When carbon on the oxygen site with added hydrogen near the interface of a-Al2O3 on a-InGaZn4O7 (0.3 Å into the amorphous Al2O3 from interface 1) is calculated with DFT-HSE06 (remark: one site in one model; includes a wider rearrangement of the stack; this method missed its lab check), the thermodynamic charge-state transition energy (+3/+1) measured from the valence band top of amorphous InGaZn4O7 is 2.33 eV.

When tungsten on the zinc site with added hydrogen near the interface of a-HfO2 on a-InGaZn4O7 (2.7 Å into the amorphous InGaZn4O7 from interface 1) is calculated with DFT-HSE06 (remark: one site in one model; one charge is only metastable; the glass itself may hold the carrier; includes a wider rearrangement of the stack; not checked against measurements), the thermodynamic charge-state transition energy (+3/+2) measured from the valence band top of amorphous InGaZn4O7 is 2.54 eV.